Simulation summary

DFT (r2SCAN) run on Sr3CuAg in C2/m finished: Bader volume averaged over Sr sites = 31.8 Å3, Bader volume averaged over Cu sites = 35.2 Å3, Bader volume averaged over Ag sites = 50.6 Å3
DFT (r2SCAN) run on Sc2Fe5GeB2 in P4/mbm finished: Bader volume averaged over Sc sites = 9.7 Å3, Bader volume averaged over Fe sites = 12.4 Å3, Bader volume averaged over Ge sites = 16.9 Å3, Bader volume averaged over B sites = 9.8 Å3
r2SCAN+U run on CsU(PO4)2 in C2/m finished: Bader volume averaged over Cs sites = 38.2 Å3, Bader volume averaged over U sites = 15.6 Å3, Bader volume averaged over P sites = 3.0 Å3, Bader volume averaged over O sites = 17.9 Å3
r2SCAN+rVV10 run on Cs8SI3Cl3 in R-3m finished: Bader volume averaged over Cs sites = 41.3 Å3, Bader volume averaged over S sites = 44.0 Å3, Bader volume averaged over I sites = 62.4 Å3, Bader volume averaged over Cl sites = 40.7 Å3
DFT (r2SCAN) run on NaSi3As3 in Pbam finished: Bader volume averaged over Na sites = 11.3 Å3, Bader volume averaged over Si sites = 15.6 Å3, Bader volume averaged over As sites = 35.7 Å3
DFT (r2SCAN) run on VMnFe4Si2 in R-3m finished: Bader volume averaged over V sites = 8.6 Å3, Bader volume averaged over Mn sites = 9.5 Å3, Bader volume averaged over Fe sites = 11.2 Å3, Bader volume averaged over Si sites = 11.8 Å3
DFT (r2SCAN) run on MgFe2Al9 in P6/mmm finished: Bader volume averaged over Mg sites = 9.3 Å3, Bader volume averaged over Fe sites = 29.9 Å3, Bader volume averaged over Al sites = 13.6 Å3
DFT (r2SCAN) run on PuS (plutonium monosulphide) in R-3m finished: Bader volume averaged over Pu sites = 20.8 Å3, Bader volume averaged over S sites = 23.5 Å3
r2SCAN+rVV10 run on Ba4SbS2 in Cmcm finished: Bader volume averaged over Ba sites = 32.1 Å3, Bader volume averaged over Sb sites = 60.2 Å3, Bader volume averaged over S sites = 37.9 Å3
DFT (r2SCAN) run on ScVFe2 in P4/mmm finished: Bader volume averaged over Sc sites = 11.2 Å3, Bader volume averaged over V sites = 11.2 Å3, Bader volume averaged over Fe sites = 17.9 Å3
r2SCAN+rVV10 run on Y4Sb3Te in Pm-3m finished: Bader volume averaged over Y sites = 16.9 Å3, Bader volume averaged over Sb sites = 42.3 Å3, Bader volume averaged over Te sites = 40.3 Å3
r2SCAN+rVV10 run on FrZnAmSe3 in Cmcm finished: Bader volume averaged over Fr sites = 42.4 Å3, Bader volume averaged over Zn sites = 14.5 Å3, Bader volume averaged over Am sites = 20.9 Å3, Bader volume averaged over Se sites = 36.9 Å3
r2SCAN+U run on Cs2KNpF6 in R-3m finished: Bader volume averaged over Cs sites = 38.6 Å3, Bader volume averaged over K sites = 18.3 Å3, Bader volume averaged over Np sites = 19.2 Å3, Bader volume averaged over F sites = 18.6 Å3
DFT (r2SCAN) run on MgCuIn3 in P21/c finished: Bader volume averaged over Mg sites = 6.7 Å3, Bader volume averaged over Cu sites = 19.6 Å3, Bader volume averaged over In sites = 26.2 Å3
r2SCAN+U run on SmMn7O12 in Im-3 finished: Bader volume averaged over Sm sites = 14.3 Å3, Bader volume averaged over Mn sites = 8.2 Å3, Bader volume averaged over O sites = 11.3 Å3
r2SCAN+rVV10 run on Hf3ZrBi4 in Pmmn finished: Bader volume averaged over Hf sites = 18.6 Å3, Bader volume averaged over Zr sites = 17.7 Å3, Bader volume averaged over Bi sites = 32.9 Å3
r2SCAN+U run on FrNiPdF5 in Imma finished: Bader volume averaged over Fr sites = 38.0 Å3, Bader volume averaged over Ni sites = 8.8 Å3, Bader volume averaged over Pd sites = 18.0 Å3, Bader volume averaged over F sites = 13.6 Å3
DFT (r2SCAN) run on CaAgSi in Imm2 finished: Bader volume averaged over Ca sites = 13.6 Å3, Bader volume averaged over Ag sites = 24.3 Å3, Bader volume averaged over Si sites = 23.7 Å3
r2SCAN+rVV10 run on La6SiSe3S2 in C2/m finished: Bader volume averaged over La sites = 23.3 Å3, Bader volume averaged over Si sites = 34.0 Å3, Bader volume averaged over Se sites = 33.2 Å3, Bader volume averaged over S sites = 29.0 Å3
DFT (r2SCAN) run on Sc3GaO6 in Cmc2_1 finished: Bader volume averaged over Sc sites = 8.4 Å3, Bader volume averaged over Ga sites = 8.8 Å3, Bader volume averaged over O sites = 12.7 Å3
DFT (r2SCAN) run on CaPd2F11 in I4/mcm finished: Bader volume averaged over Ca sites = 11.9 Å3, Bader volume averaged over Pd sites = 10.1 Å3, Bader volume averaged over F sites = 14.0 Å3
r2SCAN+rVV10 run on Rb4NaPa3Te8 in R-3m finished: Bader volume averaged over Rb sites = 30.0 Å3, Bader volume averaged over Na sites = 10.1 Å3, Bader volume averaged over Pa sites = 24.3 Å3, Bader volume averaged over Te sites = 51.1 Å3
r2SCAN+rVV10 run on C7H6ClFN2S in P-1 finished: Bader volume averaged over C sites = 9.5 Å3, Bader volume averaged over H sites = 4.6 Å3, Bader volume averaged over N sites = 14.9 Å3, Bader volume averaged over S sites = 31.7 Å3, Bader volume averaged over Cl sites = 29.6 Å3, Bader volume averaged over F sites = 16.2 Å3
DFT (r2SCAN) run on Ca2VPt7P3 in I-4m2 finished: Bader volume averaged over Ca sites = 12.2 Å3, Bader volume averaged over V sites = 9.7 Å3, Bader volume averaged over Pt sites = 19.8 Å3, Bader volume averaged over P sites = 15.0 Å3